{"formula": "reaction Al(CH3)3* → Al(CH3)2* + CH3* on Al/Ir-terminated IrAl(110) precovered with 7.8 Cl per nm²", "case": "simulation cell of 1.02 nm² in the surface plane", "xc": "r²SCAN+rVV10//rev-vdW-DF2", "remark": "the same calculation in rev-vdW-DF2 missed its lab check on clean surfaces' barriers; the layer rearranges into a higher form than its reference, and a lower one may exist; any barrier to entering the layer is left out; only an estimate, as no saddle converged", "apparent activation energy relative to the gas-phase reactant [eV]": -0.70}
{"formula": "MoCl4* → MoCl3* + Cl* on Mo(321) precovered with 10.8 O/nm²", "case": "simulation cell of 1.11 nm² in the surface plane", "xc": "rev-vdW-DF2", "remark": "this method missed its lab check on clean surfaces' barriers; the layer rearranges into a higher form than its reference, and a lower one may exist", "apparent activation energy relative to the gas-phase reactant [eV]": -3.18, "E_TS(covered) − E_TS(clean), both relative to the gas phase [eV]": 2.73}
{"formula": "the reaction RhCl(CO)2* → RhCl(CO)* + CO* on Rh(211) precovered with 7.5 NH per nm²", "case": "1.07 nm² cell", "xc": "rev-vdW-DF2", "remark": "this method missed its lab check on clean surfaces' barriers; the layer rearranges into a higher form than its reference, and a lower one may exist", "apparent activation energy relative to the gas-phase reactant [eV]": -2.95, "E_TS(covered) − E_TS(clean), both relative to the gas phase [eV]": 1.39}
{"formula": "the reaction Cu(P(CH3)3)(acac)* → Cu(P(CH3)3)* + acac* on Al-terminated θ-CuAl2(001) precovered with 21.9 Cu per nm²", "case": "1.83 nm² cell, acac: acetylacetonate", "xc": "r²SCAN+rVV10//rev-vdW-DF2", "remark": "the same calculation in rev-vdW-DF2 missed its lab check on clean surfaces' barriers; the saddle has no imaginary mode on a rigid slab; the surface itself rearranges; counts from the reactant's rearranged layer; the layer is metastable", "apparent activation energy relative to the gas-phase reactant [eV]": -3.25}
{"formula": "reaction Al(C2H5)2(Cp)* → Al(C2H5)(Cp)* + C2H5* on Al/Ru-terminated RuAl(110)", "xc": "optB88-vdW//rev-vdW-DF2", "remark": "the same calculation in rev-vdW-DF2 missed its lab check", "apparent activation energy relative to the gas-phase reactant [eV]": -2.93}
{"formula": "reaction Co(iPr-amd)2* → Co(CH3CH(CH3)NC(CH2)NCH(CH3)CH3)(iPr-amd)* + H* on Si-terminated CoSi2(111) precovered with 4.0 I per nm²", "case": "1.49 nm² cell, iPr-amd: N,N'-diisopropylacetamidinate", "xc": "rev-vdW-DF2", "remark": "this method missed its lab check on clean surfaces' barriers; any barrier to entering the layer is left out", "apparent activation energy relative to the gas-phase reactant [eV]": 0.09}
{"formula": "reaction Ru(cod)(CO)3* → Ru(CO)3* + cod* on Ru(0001) precovered with 7.5 CO per nm²", "case": "1.59 nm² cell, cod: 1,5-cyclooctadiene", "xc": "rev-vdW-DF2", "remark": "this method missed its lab check on clean surfaces' barriers; only an estimate, as no saddle converged", "apparent activation energy relative to the gas-phase reactant [eV]": -1.09, "E_TS(covered) − E_TS(clean), both relative to the gas phase [eV]": 0.82}
{"formula": "reaction Si(CH3)3(OCH(CH2N(CH3)2)(CH3))* → Si(CH3)2(OCH(CH2N(CH3)2)(CH3))* + CH3* on Ni(111)", "xc": "RPBE//rev-vdW-DF2", "apparent activation energy relative to the gas-phase reactant [eV]": 2.70}